Computed values

DFT (r2SCAN) gives monoclinic lithium lanthanum niobium oxide (LiLa2NbO6) [P21/c, No. 14] a volume of 13 Å³ per atom.